Calculated properties

Crystal	Space group	Case	Theory	Result	expt.
orthorhombic Th2Se5	Pbcn	Sb replacing Th (Sb_Th)	the study of a defect (r²SCAN, against HSE06's band edges)	defect formation energy for a midgap Fermi level, minimized over the allowed atomic chemical potentials 0.55 eV	-
L12-ordered Au3Ag	-	-	r2SCAN	enthalpy of formation -0.06 eV per atom	-
Sr2Cu2ZrSe5	C2/m	-	r²SCAN+rVV10, harmonic	r2SCAN frequency of the lowest optical mode at Γ (negative values denote imaginary frequencies) 49 1/cm; r2SCAN maximum zone-center phonon frequency without the nonanalytic correction 221 1/cm; r2SCAN minimum phonon frequency ω_min over cell-doubling modes (< 0 if imaginary) 33 1/cm; r2SCAN most negative phonon frequency (0 if no imaginary modes) 0 1/cm; max. phonon freq. (r2SCAN) 231 1/cm; phonon DOS centroid (r2SCAN) 131 1/cm	-
orthorhombic NiLiAsO4(001) surface	Imma	-	r2SCAN	IP 7.09 eV	-
cubic GaN	-	Ar interstitial defect (Ar_i)	the study of a defect (r²SCAN, against HSE06's band edges)	defect formation energy for a midgap Fermi level, minimized over the allowed atomic chemical potentials 11.93 eV; midgap interstitial formation energy E_form relative to the elemental phase 11.93 eV	-
monoclinic ZrTbO3Cl	C2/m	ion: H, by: interstitial, directions: 1	r²SCAN (on a learned potential's structures, which DFT didn't relax again where its forces were small, with any size correction from that potential's own relaxations)	interstitial H migration barrier along the lowest-energy path 1.085 eV	-
tetragonal Al20Co4C	P-42m	nonmagnetic calculation	r2SCAN	mass density 3.45 g/cc; cohesive energy 4.07 eV per atom; total DOS at the Fermi energy 0.244 per eV per atom	-
orthorhombic SnSrO3	Pnma	-	PBEsol	mass density 6.39 g/cc; E_hull (compound itself excluded from the hull) -27 meV/atom	density = 6.56 g/cm³ (orthorhombic, powder, X-ray density)
orthorhombic Ga7Au4Ca3(123) surface	Immm	-	the study of adsorption in HSE06+D4 (starting from r²SCAN's structures)	adsorption energy ΔE_H calculated with HSE06+D4 -0.253 eV; E_ads of CO (HSE06+D4) -0.52 eV; HSE06+D4 adsorption energy difference ΔE_H* − ΔE_CO* 0.27 eV	-
tetragonal MgLaGeSi	I41/amd	compare: mixture	LDA against the same mixture relaxed again	E(compound) − E(competing-phase mixture) in DFT-LDA -41 meV/atom	-
NiAs-type PtSb(10-10) surface	P63/mmc	-	r2SCAN	adsorption energy of intact H2O (r²SCAN) -0.20 eV	-
orthorhombic TiZnN2(110) surface	Pna21	-	r2SCAN	IP 4.89 eV	-
cubic FeMn7	Fm-3m	-	r2SCAN	largest site-resolved magnetic moment 3.84 μB; saturation magnetic polarisation Js 1.19 T; absolute value of the spin polarization at EF 84 %; energy of the lowest non-ferromagnetic order relative to the ferromagnetic state -178 meV per magnetic atom	-
triclinic CsSbCl4	P-1	-	vdW-DF3-opt2	net spin moment 0.00 μB/atom	-
delta-AlLiO2	-	-	r2SCAN	net spin moment 0.00 μB/atom	-
orthorhombic Ir2Mn(311) surface	Cmmm	nonmagnetic calculation	r2SCAN	vacuum work function 5.34 eV	-
Zr2TaC2	C2/c	(010) surface	r2SCAN	surface energy σ 2.56 J/m2	-
tetragonal ZnLiAsO4	I-4	-	r²SCAN+rVV10	cell volume per atom 12.6 Å^3/atom	-
BaCaGaF7	P2/c	(001) surface	r2SCAN	IP 7.82 eV	-
B2 AlNi	-	-	r2SCAN	enthalpy of formation -0.68 eV per atom	formation enthalpy = -118.5 kJ/mol (298 K)
triclinic TiCu7Y24O48	P1	-	r²SCAN+U	mass density 5.45 g/cc; E_hull (compound itself excluded from the hull) 50 meV/atom	-
Nowotny–Juza CdLiP	-	-	r2SCAN	cell volume per atom 18.8 Å^3/atom	-
hexagonal GaNi2Y	P63/mmc	-	r²SCAN+rVV10	enthalpy of formation -0.55 eV per atom	-
kesterite ZnAg2GeS4	-	pair: Ag Zn	PET-MAD scaled to r²SCAN, in a cluster expansion on structures that the potential relaxed and DFT didn't	DFT-scaled disordering temperature from a machine-learning potential's cluster expansion 1330 K; antisite defect fraction xAS(1000 K) from a DFT-scaled MLFF cluster expansion 6.1 %; ordering energy from an MLIP-based cluster expansion, scaled to DFT 36 meV/atom	-